PET-OMAD-S (machine-learned potential) run on MgAg2Cu [I4/mmm], (110) in-plane biaxial strain of +2.4%, no out-of-plane cell relaxation (remark: without LO-TO splitting) finished: ω_max(Γ) = 248 cm⁻¹
rev-vdW-DF2 run on Ba2AgCuAs2 [P-6m2] finished: density of states N(E) averaged over approximately EF ± 0.2 eV = 0.065 states/eV per atom
DFT-PBEsol run on Rh3CoGa2 [P-3m1] finished: atomic volume = 13 Å3/atom
DFT (r2SCAN) run on Ti2Rh4SiGe [Cmmm] finished: D_calc = 9.123 g/cm^3, mean NN distance = 2.650 Å, unit cell dimension a = 5.580 Å, b-axis lattice constant = 7.104 Å, c-axis lattice parameter = 5.584 Å, mean interatomic distance between silicon and its 12 nearest neighbouring atoms = 2.694 Å
hybrid DFT (HSE06) run on BaSeI [Immm] finished: theoretical bandgap energy = 3.2 eV
hybrid DFT (HSE06) run on Ga3PAs2 [P63mc] finished: theoretical minimum direct band gap = 1.593 eV
r2SCAN+D4 run on CaCu2SiS4 [I-42m] (remark: without LO-TO splitting) finished: ω_max(Γ) = 524 cm⁻¹
optB86b-vdW run on nickel phosphorus triselenide (NiPSe3) [C2/m], biaxially strained by +3.6% in the (001) plane (remark: not the ground state) finished: density of states N(E) averaged over approximately EF ± 0.2 eV = 0.546 states/eV per atom, spin polarization ratio near the Fermi energy = 11.46 %, max. atomic spin moment ms = 1.026 Bohr magnetons
DFT-PBEsol run on LiCu2BiS4 [I-42m], -1.5% biaxial strain in the (001) plane finished: density of states N(E) averaged over approximately EF ± 0.2 eV = 0.474 states/eV per atom, strain energy = 1.519 meV per atom, mean in-plane stress (negative in compression) = -0.755 GPa
DFT-PBEsol run on ScBiS2 [C2/c], uniaxially strained by -1.6% along [010] finished: distance from Bi to its farthest first-shell neighbor = 2.756 Å, strain averaged over the two transverse directions = 0.417 %
SevenNet-0 (machine-learned potential) run on Si4C3Ge [Pmm2], at 3 GPa finished: atomic volume = 12 Å3/atom
vdW-DF3-opt1 run on LiGeP [P3m1] finished: formation energy from the elements = -0.3 eV/atom
DFT-PBEsol run on SrMgZn2Ge2 [P-3m1], biaxially strained by -2.4% in the (0001) plane (remark: without LO-TO splitting) finished: ω_max(Γ) = 244 cm⁻¹
DFT (r2SCAN) run on RhPd [P4/mmm] finished: phonon contribution to the basal-plane electrical resistivity at 300 K = 8.549 micro-ohm cm, phonon-limited resistivity along the c axis at 300 K = 8.139 micro-ohm cm, e-ph coupling constant = 0.418, 300 K electron mean free path = 5.795 nm
BLYP run on Ba2La2NaAgS6 [Amm2] (remark: doubtful: it includes the strain energy of another functional's geometry) finished: formation energy from the elements = -1.9 eV/atom
PET-MAD-S 1.6 (machine-learned potential) run on CsAgSe [P4/nmm] (remark: without LO-TO splitting) finished: ω_max(Γ) = 130 cm⁻¹